Calculated properties

We ran r2SCAN+rVV10 on monolayer NbOI2 in the NbOI2-type structure (at +2% strain along the halogen-bridged axis with the other axis held, uniform polarization reversal at fixed lattice) (remark: not checked against measurements) and found that its ferroelectric switching barrier is 10.51 meV per 8-atom cell.

We ran r2SCAN ΔSCF on r2SCAN+rVV10 geometries on a Si atom (in SiH; bonded to H, and to 4 Mo of the surface) of reacted SiH3 (split into SiH (on Mo) and 2 × H (on Mo)) on adsorbate-free Mo(110) (0.89 nm⁻² coverage) (remark: its lab check passed, but had no case like this; other products may be lower) and found that its Si 2p3/2 core-level binding energy relative to E_F (calibrated against one experimental peak) is 98.54 eV.

We ran harmonic transition-state theory on rev-vdW-DF2 on the loss of one H atom from adsorbed CH3CH2CH to the Ir(100) surface, leaving CH3CH2C* and H* (remark: this method missed its lab check on barriers) and found that its base-10 logarithm of the forward reaction rate constant in s⁻¹ at 200 °C is 12.6, its base-10 logarithm of the forward reaction rate constant in s⁻¹ at 300 °C is 12.6, its base-10 logarithm of the forward reaction rate constant in s⁻¹ at 400 °C is 12.7 and its log₁₀(k_−1/s⁻¹), reverse step, per site with θ = 1 for each reacting adsorbate, T = 300 °C is 4.3.

When one He atom in amorphous GeSe (at one cell's bottleneck, centred 1.94 Å from the nearest atom of the undisturbed glass, closest contact He to Ge 2.47 Å) is calculated with r2SCAN+rVV10 (remark: a learned potential made the glass), the length of the jump through the saddle point is 4.7 angstrom, the greatest start-to-end displacement of an atom of the glass matrix in the activated hop is 0.6 angstrom, the barrier height of that single hop above the higher of its two minima, at coarser numerical settings is 0.40 eV and the E_TS − E(deeper site) for that single hop at coarser settings is 0.51 eV.